First-principles data

According to HSE06 hybrid DFT, a complex of Be incorporated on the Al sublattice and Hf incorporated on the Al sublattice in aluminium nitride (charge -1, spin 1/2, about C1 symmetry, nucleus: Al with 4 N at 1.87 to 1.90 Å, 3.35 Å from the atom with the most spin) (remark: the isotropic part lacks core polarization) has a ²⁷Al isotropic hyperfine coupling constant of 41.2 MHz and a ²⁷Al anisotropic hyperfine constant b (A∥ = a + 2b) of 2.09 MHz. At the DD-PBE0 on HSE06 geometries level, Si incorporated on the Al sublattice in theta-aluminum(III) oxide (No. 12) (charge 0, spin 1/2, on the Al site with 4 O at a mean 1.77 Å, about C1 symmetry, nucleus: Al with 6 O at 1.82 to 2.01 Å, 3.28 Å from the atom with the most spin) (remark: this charge is never the stable one; the isotropic part lacks core polarization) shows a ²⁷Al isotropic hyperfine coupling constant of 78.2 MHz and a ²⁷Al anisotropic hyperfine constant b (A∥ = a + 2b) of 3.75 MHz.